cobalt disilicide (CoSi2) [Fm-3m], Mg interstitial; r2SCAN meta-GGA (remark: not checked against measurements); Mg defect formation energy (reference: elemental bulk Mg): 1.40 eV
nickel monoaluminide (NiAl) [Pm-3m], Pd substitutional on Ni, rich conditions defined by equilibrium with the elemental solids or by vacancy formation energies falling to zero, other intermetallic or compound phases disregarded; r2SCAN meta-GGA (remark: not checked against measurements); E_sol(Pd), Ni-rich, μ_Pd = E_bulk(Pd): -0.19 eV; E_sol(Pd), Al-rich, μ_Pd = E_bulk(Pd): -1.24 eV